Computed values

Crystal	Space group	Case	Method	Remark	Result	experimental value
BaSrTi2O6	Imm2	-	revPBE	-	ΔH_f -2.95 eV atom⁻¹	-
Mg₂AsI	R3m, no. 160	(112̄0)-oriented surface, 6.6 Å thick	PET-MAD-S 1.6+D3(BJ) (machine-learned potential)	doubtful: the cell's symmetry or starting geometry may have kept it from a lower structure	γ_surf 0.51 J/m^2	-
Cs4PBr	R-3m	(11-20) surface, 12.5 Å film	DFT (PBE)	-	γ_surf 0.11 J/m^2	-
PtSSe	P2₁/m, no. 11	-	r2SCAN+D3(BJ)	-	avg. interlayer spacing 5.215 Å	-
Sc₄YN₅	C2/m, no. 12	-	DFT (r2SCAN)	-	calculated bandgap energy 0.40 eV	-
L10 AuAg	P4/mmm, no. 123	(101)-oriented surface, 14.4 Å thick	DFT (PBEsol)	-	E_vac − E_F 4.93 eV	-
Sb₂Te₃	-	point defect V_Te⁰ (3-fold site) in a sheet, cell size N_atoms = 35	hybrid DFT (HSE06)	-	electron affinity 4.36 eV	-
ZrTiSi₂O₈	P1, no. 1	-	MACE-MPA-0 (machine-learned potential)	-	cell volume per atom 20.6 Å³/atom	-
diamond cubic Si	Fd-3m	(111) surface, 9.4 Å film, hydrogen-capped	DFT (PBE)	-	calculated bandgap energy 1.12 eV	bulk Si (adamantine, Fd-3m): band gap = 1.12 eV (300 K)
HfSi₂N₄	Imma, no. 74	-	DFT (r2SCAN)	-	unit cell dimension a 5.822 Å; unit cell dimension b 5.866 Å; unit-cell edge length c 8.182 Å	-
Sr2NF	-	(11-20) film, about 8 Å thick ({110} on the underlying cubic axes), with H for the outermost F	hybrid DFT (HSE06)	-	E_vac − E_VBM 2.80 eV	-
HfZrCN	P3m1, no. 156	(112̄0)-oriented surface, 9.6 Å thick	optB88-vdW	doubtful: it includes the strain energy of another functional's geometry	γ_surf 2.98 J/m^2	-